Calculated properties

tetragonal Zr8Co2NiPd in P422
functional: HSE03
theoretical bandgap energy: 0.00 eV

rhombohedral Li4NF in R-3m
functional: LAK
theoretical bandgap energy: 1.11 eV

cubic Sr2AgAs in Fm-3m, on the lattice of Ba2AgAs
functional: BEEF-vdW
theoretical bandgap energy: 0.16 eV

tetragonal Sr2Au2CoO2S2 in I4/mmm
functional: HSE
theoretical bandgap energy: 0.00 eV

tetragonal Mg2ZnN2 in I4/mmm, -2% uniaxial strain along [100]
functional: HSE
theoretical bandgap energy: 1.09 eV

triclinic Li2HgBr2I2 in P1
functional: HSE
theoretical bandgap energy: 3.26 eV

trigonal MgCd5Se6 in P3m1
functional: DD-r²SCANH
theoretical bandgap energy: 2.23 eV

Be5STe4 in R3m, +1% biaxial strain in the (10-10) plane
functional: HSE
theoretical bandgap energy: 2.32 eV

monoclinic NbSe2Cl2 in C2/m
functional: rVV10
theoretical bandgap energy: 0.35 eV

orthorhombic CuBiS2 in Pnma, at 3 GPa
functional: HSE
theoretical bandgap energy: 1.28 eV
lab value: CuBiS2 (Pnma) at ambient pressure: band gap 1.65 eV (approximate value)

orthorhombic TiSO in P21212
functional: HISS
theoretical bandgap energy: 1.59 eV

triclinic MgZnSeS in P1, -2.4% biaxial strain in the (001) plane
functional: LDA
theoretical bandgap energy: 1.60 eV

hexagonal SiSn in P63mc
functional: r²SCAN
theoretical bandgap energy: 0.63 eV

monoclinic Ca4Si2Se7S in Pm, +1.6% biaxial strain in the (100) plane
functional: GGA-PBEsol
theoretical bandgap energy: 2.36 eV

rhombohedral In4AlP2As3 in R3m
functional: HSE
theoretical bandgap energy: 1.04 eV

monoclinic AgNb3O8 in C2/c
functional: TM
theoretical bandgap energy: 1.89 eV